compound; symmetry; system; method; result
hexagonal HoSn6V6; P6/mmm, No. 191; -; r²SCAN; "NN V–V separation 2.73 Å; nearest-neighbour bond length d(V–Sn) 2.78 Å; nearest-neighbour bond length d(Ho–Sn) 3.03 Å"
Sr2Ir4SbAs3; P-4m2; 121Sb Mössbauer spectrum; r²SCAN; "antimony isomer shift referenced to InSb 1.72 mm/s; eQV_zz(Sb) 7.26 mm/s; EFG V_zz (Sb) -16.6 ×10²¹ V/m²; asymmetry parameter of the electric field gradient at Sb 0.00"